Simulation summary

Calculations on the unimolecular gas-phase decomposition of Mn(CO) to Mn + CO with ωB97M-V//ωB97X-D3(BJ) (remark: not checked against measurements) yield a bond cleavage energy at 0 K of 0.00 eV.
Calculations on the gas-phase dissociation MoCl(CO)3 → Mo(CO)3 + Cl with ωB97M-V//ωB97X-D3(BJ) (remark: not checked against measurements) yield a bond cleavage energy at 0 K of 3.78 eV.
With r²SCAN-D4//ωB97X-D3(BJ), we obtain for the gas-phase dissociation GaH2(SMe) → GaH2 + SMe (remark: not checked against measurements) a bond cleavage energy at 0 K of 3.46 eV.
With ωB97M-V//ωB97X-D3(BJ), we obtain for gas-phase Si(CF3)F2 fragmenting into Si(CF3)F and atomic fluorine (remark: not checked against measurements) a bond cleavage energy at 0 K of 4.83 eV.
With r²SCAN-D4//ωB97X-D3(BJ), we obtain for the gas-phase dissociation Ir(thd)(CO) → Ir(CO) + thd (thd: 2,2,6,6-tetramethyl-3,5-heptanedionato) (remark: not checked against measurements) a bond cleavage energy at 0 K of 3.84 eV.
Calculations on the gas-phase dissociation Ir(CO)3 → Ir(CO)2 + CO with ωB97M-V//ωB97X-D3(BJ) (remark: not checked against measurements) yield a bond cleavage energy at 0 K of 1.20 eV.
Calculations on gas-phase WCl5(SH) fragmenting into WCl4(SH) and atomic chlorine with r²SCAN-D4//ωB97X-D3(BJ) (remark: not checked against measurements) yield a bond cleavage energy at 0 K of 2.07 eV.
Calculations on the gas-phase dissociation CoCl(CO)2 → Co(CO)2 + Cl with r²SCAN-D4//ωB97X-D3(BJ) (remark: not checked against measurements; the double hybrid and the other functionals disagree) yield a bond cleavage energy at 0 K of 3.90 eV.
Calculations on the gas-phase dissociation Si(NEt2)2 → Si(NEt2) + NEt2 with ωB97M-V//ωB97X-D3(BJ) (remark: not checked against measurements) yield a bond cleavage energy at 0 K of 3.53 eV.
With ωB97M-V//ωB97X-D3(BJ), we obtain for gas-phase MoF3(NH2) fragmenting into MoF2(NH2) and atomic fluorine (remark: not checked against measurements) a bond cleavage energy at 0 K of 4.57 eV.
With r²SCAN-D4//ωB97X-D3(BJ), we obtain for gas-phase IrCl2Br fragmenting into IrClBr and atomic chlorine (remark: not checked against measurements) a bond cleavage energy at 0 K of 2.78 eV.
With CCSD(T)//ωB97X-D3(BJ), we obtain for the gas-phase dissociation BH(NEtMe) → BH + NEtMe (remark: not checked against measurements) a bond cleavage energy at 0 K of 4.51 eV.
Calculations on gas-phase GeFBr2 fragmenting into GeFBr and atomic bromine with CCSD(T)//ωB97X-D3(BJ) (remark: not checked against measurements) yield a bond cleavage energy at 0 K of 1.26 eV.
Calculations on the gas-phase dissociation Ge(OH)(acac) → Ge(OH) + acac (acac: acetylacetonato) with r²SCAN-D4//ωB97X-D3(BJ) (remark: not checked against measurements) yield a bond cleavage energy at 0 K of 4.05 eV.
With B2GP-PLYP-D3(BJ)//ωB97X-D3(BJ), we obtain for the gas-phase dissociation CHF=CF → CHFC + F (parent molecule: 1,2-difluorovinyl radical) (remark: not checked against measurements) a bond cleavage energy at 0 K of 4.36 eV.
With B2GP-PLYP-D3(BJ)//ωB97X-D3(BJ), we obtain for the gas-phase dissociation BMe2(OSiH3) → BMe2 + SiH3O (remark: not checked against measurements) a bond cleavage energy at 0 K of 6.43 eV.